compound  theory  r(Hf-C), leaving ligand, reactant geometry [Å]  Wiberg-Mayer bond order to the leaving group (total)  relaxed force constant of the breaking bond [N/m]  q_Bader(LG), reactant (LG = leaving group) [e]  ΔE_elec for dissociation into unrelaxed fragments [kJ mol⁻¹]
gas-phase reaction HfCp2Me2 → HfCp2Me + Me  PBE0-D3(BJ)  2.247  0.82  174  -0.57  354